r²SCAN on r²SCAN+rVV10 geometries predicts that the reaction Si-CH3 + H2S → Si-SH + CH4 of one molecule with one Si-CH3 bond in hydrogenated amorphous silicon carbonitride (SiCN:H) with 39% H (modelled as Si36N22C28H54) (at one 1.86 Å bond picked as typical, with the attacked Si bonded to 2 N and 2 C, and the leaving C to 3 H and 1 Si at angles of 110°, 111° and 112° to the bond) (remark: the same calculation in r2SCAN+rVV10 missed its lab check on reaction energies; the glass is a bond-switching model) has a reaction energy (from the free gas and the empty glass, with the by-product removed to the gas, negative if favourable) of -0.78 eV. ωB97X-D3(BJ) predicts that the product complex of the gas-phase protolysis MoF6 + (CH3)2NNH2 → Mo(CH3N(CH3)NH)F5 + HF (singlet spin state) has a Mo-F distance (bond that the reaction breaks) of 3.67 Å, a Mo-F Mayer bond order (bond that the reaction breaks) of 0.00, a H-N distance (bond that the reaction breaks) of 2.63 Å, a H-N Mayer bond order (bond that the reaction breaks) of 0.00, a Mo-N distance (bond that the reaction forms) of 1.98 Å and a Mo-N Mayer bond order (bond that the reaction forms) of 1.64. rev-vdW-DF2 predicts that lone Rh atom on a substrate-free pristine 1H-TaS₂ single layer (remark: not checked against measurements; a trap on the path costs more to leave) has a barrier to pass through the sheet from where it lands of 2.28 eV. ωB97M-V/SMD//B3LYP-D4 predicts that the oxidative attack of CH3C(O)OOH on the Ge–H bond of the SiGe model cluster GeH(SiH₃)(OH)-H in aqueous solution (3 extra explicit waters, c(etchant) = 1 mol/L, oxidation in one step) (remark: this method missed its lab check) has an electronic energy of the reactant complex relative to the separated reactants of -34.9 kJ/mol and an electronic energy of the product complex relative to the separated reactants of -433.2 kJ/mol. HSE06-D3//r²SCAN+rVV10 gives HCl adsorbed on bare Si0.5Ge0.5(100), with buckled dimers (p(2×2)) (coverage 0.82 per nm², intact) (remark: the same calculation in r2SCAN+rVV10 missed its lab check; one random arrangement of the alloy; at best metastable, as a reacted form is lower in r2SCAN+rVV10) an adsorption energy (negative if bound) of -0.41 eV. r²SCAN on r²SCAN+rVV10 geometries predicts that La in place of Zr at the 180° domain wall on (010) in polar orthorhombic (Pca21) ZrO2 (with the tetragonal pattern reversed and the polar layers in register, which is locally Pbca, charge -1, defect at (0, 0, 0) of the non-polar parent's cell, one defect per 54 Å² of wall, wall moving with oxygen crossing the cation plane) (remark: not checked against measurements; uncorrected for its images' field, which can attract the wall) has a barrier for the wall to step through the defect (easier direction) of 0.709 eV, a barrier for the wall to step through the defect (harder direction) of 0.781 eV, a highest overall climb for the wall to pass the defect (easier direction) of 0.772 eV and a highest overall climb for the wall to pass the defect (harder direction) of 0.850 eV. DFT-r2SCAN gives an O atom (bonded to 3 Ga; 3.44 Å from the defect) at interstitial H (charge -1; as a hydroxyl; nearest metals Ga at 2.6 Å, Ga at 2.6 Å, Ga at 2.7 Å, Ga at 2.8 Å and Ga at 2.8 Å) in amorphous ternary oxide containing indium and gallium in a mole ratio of 1 to 5 (remark: such values missed their lab check; a learned potential made the glass; metals trap two of the electrons, and in HSE06 such forms are almost never as stable as charge +1; includes a lasting rearrangement of the glass) a quadrupole coupling C_Q of ¹⁷O of 6.79 MHz and a field-gradient asymmetry η of 0.37. PBEsol + Boltzmann transport with a constant relaxation time predicts that CsCl-type LaMg (structure optimized with r2SCAN) (remark: the same calculation in r2SCAN missed its lab check on Hall coefficients for a constant mean free path) has an ordinary weak-field Hall coefficient at 295 K (negative if electron-like) of -1.51 ×10⁻¹⁰ m³/C. LAK on r²SCAN geometries gives an In atom (bonded to 6 O; 4.00 Å from the defect) at an O vacancy (charge 0; the missing O was bonded to 2 In and 2 Zn; nearest metals Zn at 1.6 Å, Zn at 1.8 Å, In at 1.9 Å, In at 2.8 Å and Zn at 2.9 Å) in amorphous ternary oxide containing indium and zinc in a mole ratio of 1 to 3 (remark: such values missed their lab check, which had only other elements; a learned potential made the glass) a quadrupole coupling C_Q of ¹¹⁵In of 244 MHz. scalar-relativistic r²SCAN predicts that a free pair of neutral argon and titanium atoms (lowest-energy state found, separate α and β spatial orbitals) has a net number of unpaired spins (3 Å apart) of 4. B2GP-PLYP-D3(BJ)//ωB97X-D3(BJ) gives gaseous Al(SiH3)Cl2 (name: dichloro(silyl)aluminium) (remark: not checked against measurements) a vertical ionization energy of 10.37 eV, an adiabatic ionization energy of 9.39 eV, a vertical electron affinity of 0.20 eV, an adiabatic electron affinity of 1.16 eV and an anion vertical detachment energy of 2.14 eV. optB88-vdW//r²SCAN+rVV10 predicts that Mo(CO)6 adsorbed on a full inhibitor layer of 2,2,6,6-tetramethyl-3,5-heptanedione (enol) (bound by Hthd + NH2* → C11H19O2* + NH3; 1.7 per nm²) on amorphous Si₃N₄ surface with 4.3 NH₂ nm⁻² and 4.3 NH nm⁻² (slab cell with a surface area of 1.16 nm²) (remark: not checked against measurements; one patch of a glass that a learned potential made; the slab has a lower form) has a molecular adsorption energy (negative if bound) of -0.59 eV. r²SCAN on r²SCAN+rVV10 geometries gives an isolated slab with 6 metal-atom layers built from bulk P21/c Hf₀.₅Zr₀.₅O₂ in the (010) orientation (alternately stacked Hf and Zr planes, NH replacing O at a coverage of 1 per 27 Å² cell on each face) (remark: not checked against measurements; sensitive to the arrangement of H) a magnitude of the difference between its faces' vacuum levels of 0.01 eV. DFT-HSE06 predicts that Os_Hf in m-HfO₂ (total magnetization (μB): 3 for q = +1, 2 for q = 0) (remark: from an extrapolated curve; such barriers missed their lab check, and real ones can be far lower) has a classical capture barrier from the configuration-coordinate curves (electron capture at charge +1) of 1.50 eV. transition-state theory on optB88-vdW//r²SCAN+rVV10 (no better than guessing on published processes) gives the initial uptake of MoCl5 with no inhibitor on clean Ir(111) vs. amorphous SiO₂ with 4.1 OH/nm² (precursor partial pressure 10 Pa) (remark: r2SCAN+rVV10 missed its lab check on sticking probabilities; first steps on ideal surfaces, not a film's selectivity; one patch of a glass that a learned potential made; the slab has a lower form; this approach missed its lab check on selectivity; uptake on Ir(111) may be too high; uptake on SiO2 may be too low) a log10 of the uptake rate on Ir(111) over that on SiO2 (250 °C) of 0.0, a log10 of the uptake rate on Ir(111) over that on SiO2 (400 °C) of 0.4 and a log10 of the uptake rate on Ir(111) over that on SiO2 (550 °C) of 1.0. DFT-r2SCAN predicts that Hᵢ-O_C in 3C-SiC (ground-state structure at each charge state q) (remark: the pair may not be bound; not checked against measurements) has a relaxation volume (charge +3, Fermi level at the valence band top) of 1.7 Å³, a relaxation volume (charge +3, Fermi level at the conduction band bottom) of 0.3 Å³, a slope of the formation energy with tensile biaxial strain in the (001) plane (charge +3, Fermi level at the valence band top, minimum over orientations) of -54 meV/%, a slope of the formation energy with tensile biaxial strain in the (001) plane (charge +3, Fermi level at the valence band top, maximum over orientations) of -21 meV/%, a slope of the formation energy with tensile strain under uniaxial stress along [110] (charge +3, Fermi level at the valence band top, minimum over orientations) of -52 meV/% and a slope of the formation energy with tensile strain under uniaxial stress along [110] (charge +3, Fermi level at the valence band top, maximum over orientations) of 9 meV/%. r²SCAN ΔSCF gives an O atom (neighbours Ga at 1.86 Å (which has 4 O), Zn at 2.09 Å (4 O), In at 2.13 Å (5 O), In at 2.39 Å (6 O)) in amorphous indium gallium zinc oxide with an atomic ratio of In:Ga:Zn = 1:3:2 (quenched, defect-free, sample ID 2) (remark: not checked against measurements; a learned potential made the glass) a core-level O 1s binding-energy shift (relative to its element's mean in the defect-free film) of -0.24 eV. DD-RSH-CAM predicts that Sb_Ti in Pb₂ZrTiO₆ in R3m (remark: this method missed its lab check) has a transition level above valence band (+1/0) of 3.22 eV and a transition level below conduction band (+1/0) of 1.17 eV. HSE06 on r²SCAN+rVV10 geometries predicts that a stack of MoS2, MoS2 and WS2 (bottom to top) in AbA CaC AbA stacking (sites lettered from the bottom, anions in capitals, strained to a common lattice) (remark: not checked against measurements) has a valence band maximum relative to the vacuum above (at Γ) of -5.773 eV, a share of the valence band maximum on layer 1 from the bottom of 12 %, a share of the valence band maximum on layer 2 from the bottom of 48 %, a share of the valence band maximum on layer 3 from the bottom of 40 %, a conduction band minimum relative to the vacuum above (at K) of -4.248 eV and a share of the conduction band minimum on layer 1 from the bottom of 0.00 %. r²SCAN+rVV10 on rev-vdW-DF2 geometries predicts that an ordered monolayer of the sulfonic acid C18H38O3S (R-SO3H → RSO3* + H*, R = octadecyl, H* on a surface anion) on clean monoclinic ZrO₂(1̄11) (Γ = 4.51 molecules nm⁻², 2/cell) (remark: not checked against measurements) has a reaction energy per molecule (from the uncoated surface and the gas, negative if favourable) of -3.95 eV. ωB97X-D3(BJ) gives the first-order saddle point along the gas-phase silylation pathway from Ga(CH₃)₃ + SiH₂Cl₂ to Ga(SiHCl₂)(CH₃)₂ + CH₄ (via the spin-singlet route) a Ga-C distance (breaking bond) of 2.16 Å, a Ga-C Mayer bond order (breaking bond) of 0.62, a H-Si distance (breaking bond) of 1.83 Å, a H-Si Mayer bond order (breaking bond) of 0.39, a Ga-Si distance (forming bond) of 2.63 Å and a Ga-Si Mayer bond order (forming bond) of 0.38. optB88-vdW//r²SCAN+rVV10 gives the reaction [C4H12NSi]* + Mo(NtBu)2(NMe2)2 → NMe2* + [C4H12NSi]Mo(NtBu)2(NMe2)* (Mo(NtBu)2(NMe2)2 = bis(tert-butylimido)bis(dimethylamido)molybdenum) at a full inhibitor layer of bis(dimethylamino)dimethylsilane (bound by SiMe2(NMe2)2 → SiC4H12N* + C2H6N*; 1.1 per nm²) on bare TiN(100) surface (slab cell with a surface area of 1.78 nm²) (remark: not checked against measurements; other bonds change too) a reaction energy (from the separated reactants to the adsorbed products) of 0.73 eV. DFT-HSE06 predicts that interstitial fluorine in amorphous indium gallium oxide (In:Ga = 1:1) (Fermi level at the conduction band edge, relative to ½F₂) (remark: a learned potential made the glass; not checked against measurements) has a standard deviation over sites of the formation energy (charge -1) of 0.16 eV. a collision-limit estimate on CCSD(T)//PBE0-D3(BJ) predicts that the gas-phase reaction Ge(NMe2)2(OH)2 → Ge(NMe2)(OH)2 + NMe2 (remark: not checked against measurements) has a log10 of an upper bound on the high-pressure rate constant in s⁻¹ (200 °C) of -15.1, a log10 of an upper bound on the high-pressure rate constant in s⁻¹ (300 °C) of -9.0 and a log10 of an upper bound on the high-pressure rate constant in s⁻¹ (400 °C) of -4.6. RPBE//r²SCAN+rVV10 gives the removal of one surface atom as Pd(g) on palladium (110) surface, bare before adsorption, with 7.0 × 10¹⁴ Cl atoms/cm² adsorbed (A = 0.86 nm² per surface cell) (remark: not checked against measurements; an upper bound; its electronic state is in doubt; r2SCAN+rVV10's magnetism here may be an artefact) a removal energy (at the easiest site found, with any ligands taken from the surface) of 3.10 eV. LAK on r²SCAN geometries predicts that GaN (P63mc) with Mg on 1.39% of the Ga sites (6.1×10²⁰ cm⁻³) (periodic array of neutral dopants, at the undoped r2SCAN lattice, no spin-orbit coupling) (remark: the same calculation in HSE06 missed its lab check) has a calculated change in the band gap on doping (between the host-like band edges) of 0.005 eV. rev-vdW-DF2 gives the reaction Al(C2H5)(acac)* → Al(acac)* + C2H5* on Al/Sc-terminated Al3Sc(111) (acac: acetylacetonate) a Al-C distance in the transition state (breaking bond) of 2.42 Å, a magnitude of the transition state's imaginary frequency (rigid slab) of 119 cm-1, a net Bader charge on the adsorbate in the transition state of -0.91 e and a zero-point correction to the forward barrier of -0.02 eV. harmonic transition-state theory on r²SCAN+rVV10//rev-vdW-DF2 predicts that the dissociation step *CH₃C(C)(CH₃)NH₂ → *CH₃C(C)CH₃ + *NH₂ on the (111) facet of Ni (remark: the same calculation in rev-vdW-DF2 missed its lab check on barriers) has a log10 of the forward rate constant in s⁻¹ (200 °C) of 2.3, a log10 of the forward rate constant in s⁻¹ (300 °C) of 4.2, a log10 of the forward rate constant in s⁻¹ (400 °C) of 5.6 and a log10 of the backward rate constant in s⁻¹ (300 °C, per site at unit coverages) of 0.1. ωB97M-V/SMD//B3LYP-D4 with no outer waters predicts that [Fe(H₂O)₆]²⁺(aq) (quintet complex with an octahedral structure) has an intrinsic atomic orbital charge on Fe of 1.45 e, a mean intrinsic atomic orbital charge per water ligand of 0.09 e, an intrinsic atomic orbital charge on the most positive H of 0.437 e and a spin population on Fe of 3.80. transition-state theory on ωB97M-V//r²SCAN+rVV10 gives the reaction [C6H4N3]* + Mo(CO)6 → [C6H4N3]Mo(CO)5* + CO at a full inhibitor layer of benzotriazole (bound by benzotriazole + OH* → C6H4N3* + H2O; 3.6 per nm²) on amorphous Al₂O₃ with 7.2 OH/nm² (1.11 nm² slab cell, gas phase at 10 Pa) (remark: not checked against measurements; one patch of a glass that a learned potential made; the slab has a lower form; with estimated vibrations) a Arrhenius activation energy of the reaction from the adsorbed state (250 °C) of 1.66 eV, a log10 of the rate constant of the reaction from the adsorbed state in s⁻¹ (250 °C) of -3.7, a log10 of the reverse rate constant in s⁻¹ (250 °C) of 3.1 and a log10 of the reaction probability per collision (250 °C) of -14.8. DFT-r2SCAN predicts that V_Se-Cl_Se in 2H-WSe₂ in P6₃/mmc (2H polytype, at the measured lattice, charge +1, atom: Cl with 3 W at 2.43 Å, part of the defect) has a Bader charge of Cl (ground state) of -0.55 e. r²SCAN+rVV10//rev-vdW-DF2 gives SiO adsorbed on Si-terminated NbSi2(10-12) (remark: the same calculation in rev-vdW-DF2 missed its lab check) an adsorption energy (negative if bound) of -3.02 eV and a formation energy (against H2O(g), SiH4(g) and H2(g)) of -1.27 eV.